DFT results

Q: What does r2SCAN+U with 0 eV on V give for IrV3O9 (space group C2/c) (element: O, u: V 0)?
A: The energy of a vacancy of O in a face is 1.96 eV.

Task: estimate the r2SCAN+U result for dinickel orthosilicate (space group Fd-3m, #227).
Answer: energy of a vacancy of O in a face 3.57 eV

Q: What does r²SCAN give for Cr8O21 (space group P-1, #2)?
A: The energy of a vacancy of O in a face is 1.12 eV.

Task: estimate the r2SCAN+U result for VIn3O6 (space group Ia-3, #206) (element: O).
Answer: energy of a vacancy of O in a face 3.58 eV

Task: estimate the r2SCAN+U result for TiNi4GeO8 (space group F-43m, #216) (element: O, face: (1 1 0)).
Answer: energy of a vacancy of O in a face 3.16 eV

Q: What does r2SCAN+U give for V2Ti2O7 (space group C2/m, #12)?
A: The energy of a vacancy of O in a face is 4.69 eV.

Task: estimate the r2SCAN+U result for V2Al4O9 (space group P-3c1, #165).
Answer: energy of a vacancy of O in a face 4.74 eV

Q: What does r²SCAN give for calcium scandium oxide (space group Pnma, #62)?
A: The energy of a vacancy of O in a face is 6.66 eV.